rhombohedral La2FeGaO6 in R-3; CHGNet 0.3.0 (machine-learned potential) (remark: not the ground state); lowest optical phonon at the zone centre (negative if imaginary): -27.78 cm⁻¹